| Formula | Symmetry | System | Theory | Remark | Result |
|---|---|---|---|---|---|
| AlGa₆AsSb₆ | R3m | under biaxial strain of +1% in the (0001) plane | r2SCAN | - | density of states within about 0.4 eV of the Fermi level 0.049 states/eV per atom; energy relative to the unstrained cell 2.048 meV/atom; mean in-plane stress, positive in tension 1.218 GPa |
| CoN₂ | Pnnm | - | rVV10 | - | net magnetic moment 0.17 μB per atom |
| Cu₈AgNiPt₂ | P2/m | - | HSE06 | doubtful: it includes the strain energy of another functional's geometry | formation energy -0.04 eV per atom |
| ScAl6GaN8 | P3m1 | +1.2% uniaxial strain along [0001] | PBEsol | - | calculated band gap 2.64 eV |
| Nb₃Ba₄LiO₁₂ | Im3̄m | - | PBEsol | - | bulk modulus 133 GPa |
| Sc5Co4Ga | P4/mmm | - | vdW-DF2 | - | volume 16.9 Å³ per atom |
| SnTe | F4̄3m | - | LDA | doubtful: it includes the strain energy of another functional's geometry | energy relative to the NiAs type structure 327.8 meV/atom |
| Cu₂BeSiS₄ | I4̄ | - | r2SCAN+D3(BJ) | - | energy relative to the I-42m order -34.98 meV/atom |
| PbGe₂Si₅ | Pmm2 | P = 2 GPa | r2SCAN+rVV10 | doubtful | extinction coefficient at 589 nm 0.725 |
| PtNiMg₄S₈ | C2/m | ε_[100] = +1.6%, uniaxial | HSE06 | doubtful: the average over energy may be far from the value at the Fermi level itself, and can even change the other way | density of states within about 0.4 eV of the Fermi level 0.147 states/eV per atom |
| C₈H₁₄O₆Se₂ | P1̄ | - | r2SCAN+D3(BJ)-ATM | - | hole mass (harmonic mean over directions) 3.999 m_e |
| CuGe₄ | P3₁21 | - | r2SCAN | - | bulk modulus 69 GPa |
| PdFr₂F₆ | Fm3̄m | - | HSE06 | - | lattice constant a 9.310 Å; density 5.485 g/cm³; mean distance to the nearest neighbour 2.223 Å |
| ordered HgS₀.₅Te₀.₅ | I4̄2d | - | r2SCAN | - | bulk modulus 48 GPa |
| Ni₃PdFe | Cmcm | - | PET-OMat-S (machine-learned potential) | - | shear modulus (Hill average) 80.55 GPa; Young's modulus (Hill average) 209.3 GPa; Poisson's ratio (Hill average) 0.299; longitudinal speed of sound in a polycrystal 5.468 km/s; transverse speed of sound in a polycrystal 2.927 km/s; elastic Debye temperature 425.7 K |
| InBa | Pm3̄m | - | HSE06 | - | density of states within about 0.4 eV of the Fermi level 0.643 states/eV per atom; energy relative to the P-1 structure 57.78 meV/atom |
| PtPbO₄ | I4₁md | at the lattice parameters of SnPtO₄ | HSE06 | - | calculated smallest direct gap 2.483 eV |
| Co₂Ir₃ | Cmmm | - | PBEsol | - | net magnetic moment 0.69 μB per atom |
| ordered Ga₀.₅Al₀.₅Se₀.₈₇₅S₀.₁₂₅ | P3m1 | P = 4.5 GPa | LDA | - | calculated band gap 0.70 eV |
| LiGeBiSe₃ | Cm | - | PET-MAD-S 1.6 (machine-learned potential) | - | formation energy -0.58 eV per atom |
| SnPb₄S₄Te | I4mm | ε_[100] = -0.5%, uniaxial | HSE06 | - | calculated smallest direct gap 0.909 eV |
| AmBi | R-3m | - | HISS | - | calculated band gap 0.00 eV |
| Al₆CuRh | P6̄m2 | - | PET-OMat-S (machine-learned potential) | without LO-TO splitting | highest zone-center phonon frequency 359 cm⁻¹ |
| BeOsSi | I4mm | - | HLE17 | doubtful: the gap is so narrow that the bands may be crossed or inverted | calculated band gap 0.03 eV |